DFT results

Crystal & Symmetry & Case & Functional & Remark & Result \\
\hline
BaScIrO6 & P312, #149 & - & LDA & - & density of states within about 0.4 eV of the Fermi level 0.675 states/eV per atom; spin polarisation near the Fermi level 14.20 %; largest spin moment on one atom 0.594 μB \\
Au2Cu2AlIn3Te8 & C2, #5 & - & HSE06 & doubtful: it includes the strain energy of another functional's geometry & energy of mixing from AuCuIn2Te4 and AuCuAl2Te4 in the I-4 structure 4.071 meV/atom \\
TiAl2 & Pmmn & (001) surface, 8.4 Å film & HSEsol & doubtful: it includes the strain energy of another functional's geometry & surface energy 1.68 J/m2 \\
2H-molybdenum(IV) telluride & - & Mn-for-Mo substitution (Mn_Mo), substitution level 1/8 & r2SCAN+rVV10 & - & lattice constant a 3.560 Å; lattice constant c 14.10 Å; mean distance from the doped site to its 6 nearest neighbours 2.690 Å; change in volume per atom 0.530 % \\
TaIrRhCo & P-1, #2 & - & BEEF-vdW & - & volume 14.2 Å³/atom \\
Mg4Te3SO16 & P-43m, #215 & - & PBEsol & - & volume 24.7 Å³/atom \\
Mn2Pd6Ag (100) surface & C2/m, #12 & 4.1-Å-thick slab & PBEsol & not the ground state & surface energy 1.92 J/m2 \\
ZrSnS2Se2 & - & Al substituting for Sn in a sheet, under -0.5% of biaxial strain in its plane, 16.7% Al & PBEsol & doubtful & work function 6.18 eV \\
IrAl3 (0001) surface & P6_3/mmc, #194 & 11.6-Å-thick slab & PBEsol & - & work function 3.69 eV \\
Ta2W4GaB7 & C2 & - & PET-OMAD-S (machine-learned potential) & - & formation energy -0.28 eV/atom \\
Ca6Si2SO & C2/m, #12 & - & HSEsol & - & hole mass (harmonic mean over directions) 0.241 m_e \\
Mg4CuZn & I422 & (100) surface, 9.8 Å film & mBEEF & doubtful & density of states within about 0.2 eV of the Fermi level 0.481 states/eV per atom \\
Ti5Co3 & P4/mmm, #123 & W-for-Ti substitution (W_Ti) (site 1 of 3), substitution level 1/20 & BLYP & - & density of states within about 0.4 eV of the Fermi level 1.055 states/eV per atom; spin polarisation near the Fermi level 1.65 %; largest spin moment on one atom 0.455 μB \\
Ni2Ge3O8 (100) surface & C2/m, #12 & 4.7-Å-thick slab & r2SCAN+rVV10 & - & ionization potential 5.93 eV \\
AuCu2InSn4 & P-3m1, #164 & - & PBEsol & - & formation energy -0.06 eV/atom \\
TiV5 (100) surface & Cmmm, #65 & 6.4-Å-thick slab & r2SCAN+D3(BJ) & - & work function 4.91 eV \\
NaAgIn2Te4 & I-4, #82 & neutral Ag on the In site (Ag_In) (site 2 of 2), supercell size: 32 atoms, reference: pure elements & PBEsol & doubtful & formation energy 1.82 eV \\
In6AlP7 & R3m, #160 & - & GFN1-xTB (tight binding) & - & shear modulus (Hill average) 25.95 GPa; Young's modulus (Hill average) 69.04 GPa; elastic constant C11 105.2 GPa; elastic constant C12 51.81 GPa; elastic constant C13 44.71 GPa; elastic constant C33 117.1 GPa \\
LiVTiSe4 & Cm & (010) surface, 6.9 Å film & HISS & - & calculated band gap 1.94 eV \\
BaMnS2O8 & R-3, #148 & neutral Mn on the S site (Mn_S), supercell of 36 atoms & PBEsol & doubtful: the cell isn't fully relaxed & net spin moment of the cell 16 μB; largest spin moment on one atom 4.018 μB \\
SrPtAuSn2 (100) surface & P4/nmm, #129 & 4.7-Å-thick slab & r2SCAN & - & mean distance to the nearest neighbour 2.768 Å; distance between the film's outermost nuclei 3.439 Å; shortest distance between two atoms 2.644 Å \\
SnGe7Se7Te & Pmm2, #25 & neutral vacancy on the Se sublattice (V_Se) (site 3 of 5), supercell size: 32 atoms, reference: pure elements & HSE06 & doubtful: it includes the strain energy of another functional's geometry & formation energy 2.15 eV \\
Pt4NiAlCo4 & Cmmm, #65 & - & PBEsol & - & density of states within about 0.4 eV of the Fermi level 1.061 states/eV per atom; spin polarisation near the Fermi level -53.74 %; shear modulus (Hill average) 113.8 GPa; Young's modulus (Hill average) 293.2 GPa; highest zone-centre vibration of the computed cell 326.3 cm⁻¹; largest spin moment on one atom 1.877 μB \\
Ca2Ru3O8 & P1, #1 & P-for-O substitution (P_O) (site 7 of 8), substitution level 1/16 & r2SCAN & - & lattice constant a 5.061 Å; lattice constant b 6.152 Å; lattice constant c 6.395 Å; mean distance from the doped site to its 2 nearest neighbours 2.191 Å; change in volume per atom 2.368 % \\